DFT results

| Formula | Space group | Method | Theoretical band gap [eV] |
|---|---|---|---|
| K₃SiCl₆ | P-1, no. 2 | DFT-HSE06 | 5.30 |